compound & functional & remark & result \\
\hline
CoAl (100) grown on Gd$_{3}$BiO$_{3}$ (100) & r²SCAN+rVV10 & this method failed a lab check: work of separation & work of separation 2.80 J/m² \\
GaAs/In0.4375Ga0.5625As on In0.4375Ga0.5625As(001) & HSE06 + spin-orbit coupling & - & electron barrier from the first layer into the second -0.229 eV; hole barrier from the first layer into the second 0.132 eV; computed first layer's gap 0.806 eV; computed second layer's gap 0.710 eV \\
β-(Al$_{0.25}$Ga$_{0.75}$)$_{2}$O$_{3}$/β-AlIn$_{0.25}$Ga$_{0.75}$O$_{3}$ interface, strained to β-AlIn$_{0.25}$Ga$_{0.75}$O$_{3}$ (001) & a dielectric-dependent hybrid + spin-orbit coupling & this method failed a lab check: barrier for holes & hole barrier from the first layer into the second 0.129 eV \\
indium monoselenide (0001) (P63/mmc)/potassium hexachloroplatinate (111) (Fm-3m) stack & r²SCAN+rVV10 with HSE06 band edges & - & valence offset (film less substrate) 1.93 eV; conduction offset (film less substrate) 0.132 eV \\